Computed values

lanthanum bismuth telluride La4BiTe7 [P-4m2], neutral vacant Te site (Va_{Te}) (site 5 of 5), relative to the pure elements, supercell of 24 atoms | r²SCAN | defect formation enthalpy ΔHf 3.75 eV
cadmium mercury zinc sulfide Cd2Hg3Zn3S8 [P-4] | PBEsol | calculated widest band gap in the vicinity of the Fermi level 0.655 eV | calculated energy of the lowest unoccupied state relative to the highest occupied state 0.655 eV
intermetallic Ag2Cu3Al2 [C2/m], (001) surface, 13.8 Å slab | r²SCAN | surface energy per unit area 1.10 J/m^2
Ge6SSe4Te [P3m1], neutral Se-on-Ge antisite defect (Se_{Ge}) (site 6 of 6), supercell of 48 atoms | r²SCAN (remark: doubtful: the moment doesn't fit the electron count, so bands are partly filled on this k-mesh) | net spin magnetization integrated over the cell 1.874 μB | highest spin moment of any atom 0.786 μB
intermetallic MgRuGa, thin (100)-oriented layer, approximately 10 Å thick, indexed in the ordered unit cell, with Al on the outermost Ga sites | r²SCAN | E_vac − EF 4.26 eV
intermetallic Zr4ZnGa [I422], neutral Zn interstitial (Zn_{i}), supercell of 24 atoms | PBEsol | average DOS within approximately ±0.4 eV of the Fermi level 0.890 states/eV per atom
intermetallic MnIrPt2 [P4/mmm], neutral Mn-on-Pt antisite defect (Mn_{Pt}), relative to the pure elements, supercell of 32 atoms | r²SCAN+rVV10 | defect formation enthalpy ΔHf -0.53 eV
intermetallic V2MoRu3 [P4/mmm], (110) surface, 8.2 Å slab | PBEsol | average DOS within approximately ±0.2 eV of the Fermi level 1.055 states/eV per atom
calcium manganese oxide Ca2MnO4 [Cmce], neutral vacant Mn site (Va_{Mn}), supercell of 28 atoms | PBEsol (remark: not the ground state) | calculated widest band gap in the vicinity of the Fermi level 0.255 eV | calculated energy of the lowest unoccupied state relative to the highest occupied state 0.000 eV
intermetallic V4CrMn3 [P4/mmm], Cr-site W (W_{Cr}), 1 out of 4 | r²SCAN | length of lattice vector a 2.874 angstrom | lattice parameter c 11.55 angstrom | ⟨dNN⟩ (dopant site, 8-fold coordination) 2.548 angstrom | change in average atomic volume 1.455 %
trigonal Se [P3121], Al substituting for Se, 11.1% Al | r²SCAN+D3(BJ) | length of lattice vector a 3.777 angstrom | lattice parameter c 5.597 angstrom | ⟨dNN⟩ (dopant site, 2-fold coordination) 2.537 angstrom | change in average atomic volume -16.25 %
CrNi2Rh [P4/mmm] | AM05 | magnetic moment 0.36 μ_B/atom
intermetallic YFeAl4 [Pmma] | SCAN+rVV10 | average DOS within approximately ±0.4 eV of the Fermi level 0.479 states/eV per atom
intermetallic PtAg [R-3m], (0001) surface, 9.4 Å slab | PBEsol | surface energy per unit area 1.18 J/m^2
intermetallic RhPt2Zn3 [P4/mmm] | r²SCAN+SOC | heat of formation -0.54 eV/atom
intermetallic ScVFe2 [P4/mmm] | PBEsol | heat of formation -0.20 eV/atom